Computed values

formula & case & method & remark & C-H distance at the transition state (a bond that the reaction breaks) [Å] & lower bound on the transition state's imaginary frequency [cm-1] & zero-point correction to the transition-state energy (relative to the separated reactants) [eV] \\
\hline
Ru (0001), bare & reaction Zr(NMe2)4 → C8H23N4Zr* + H* (by C-H scission; Zr(NMe2)4 = tetrakis(dimethylamido)zirconium), 1.01 nm² cell & r²SCAN+rVV10 & crowded by its periodic images & 1.52 & 968 & -0.12 \\